Simulation summary

| Compound | Symmetry | Theory | Result |
|---|---|---|---|
| La2MgCBi | P4/mmm | r²SCAN+rVV10 | states at the Fermi level per eV per atom of its element (La 5d) 0.56; states at the Fermi level per eV per atom of its element (La 4f) 0.096; states at the Fermi level per eV per atom of its element (C 2p) 0.18; states at the Fermi level per eV per atom of its element (Bi 6s) 0.013; states at the Fermi level per eV per atom of its element (Bi 6p) 0.071 |
| intermetallic Sc3Pt4Al7 | No. 12 | r²SCAN | states at the Fermi level per eV per atom of its element (Sc 3d) 0.80; states at the Fermi level per eV per atom of its element (Pt 5d) 0.18; states at the Fermi level per eV per atom of its element (Al 3p) 0.31 |
| strontium aluminum tin sulfide Sr2AlSnS5 | No. 36 | r²SCAN | states at the Fermi level per eV per atom of its element (Sr 4d) 0.077; states at the Fermi level per eV per atom of its element (Al 3p) 0.031; states at the Fermi level per eV per atom of its element (Sn 5s) 0.87; states at the Fermi level per eV per atom of its element (Sn 5p) 0.11; states at the Fermi level per eV per atom of its element (S 3p) 0.28 |
| intermetallic Ca3PdSn3Bi2 | No. 189 | r²SCAN+rVV10 | states at the Fermi level per eV per atom of its element (Ca 3d) 0.25; states at the Fermi level per eV per atom of its element (Pd 4d) 0.28; states at the Fermi level per eV per atom of its element (Sn 5s) 0.099; states at the Fermi level per eV per atom of its element (Sn 5p) 0.48; states at the Fermi level per eV per atom of its element (Bi 6s) 0.042; states at the Fermi level per eV per atom of its element (Bi 6p) 0.32 |
| ZnZr4N3 | P63/mmc | r²SCAN | states at the Fermi level per eV per atom of its element (Zn 3d) 0.027; states at the Fermi level per eV per atom of its element (Zr 4d) 0.65; states at the Fermi level per eV per atom of its element (N 2p) 0.084 |
| cesium cobalt osmium phosphide CsCoOsP2 | No. 119 | r²SCAN | states at the Fermi level per eV per atom of its element (Co 3d) 0.65; states at the Fermi level per eV per atom of its element (Os 5d) 0.35; states at the Fermi level per eV per atom of its element (P 3p) 0.19 |
| CoIn4 | Im-3m | r²SCAN | states at the Fermi level per eV per atom of its element (Co 3d) 0.72; states at the Fermi level per eV per atom of its element (In 5s) 0.057; states at the Fermi level per eV per atom of its element (In 5p) 0.34 |
| Mn2Cu3Ge | P63/mmc | r²SCAN | states at the Fermi level per eV per atom of its element (Mn 3d) 0.41; states at the Fermi level per eV per atom of its element (Cu 3d) 0.087; states at the Fermi level per eV per atom of its element (Ge 4s) 0.020; states at the Fermi level per eV per atom of its element (Ge 4p) 0.31 |